Computed values

BeS (P-3m1) (-2% biaxial strain in the (0001) plane) was studied in DD-PBE0, where its theoretical smallest valence-to-conduction band gap at the same k-point equals 6.575 eV.